formula, space group, case, theory, remark, total spin magnetic moment of the cell [μ_B], largest single-site spin moment (m_max) [μ_B]
In4Al3P7, R3m, "neutral In vacancy (site 4 of 4), 42-atom cell", DFT (PBEsol), doubtful, 0.164, 0.065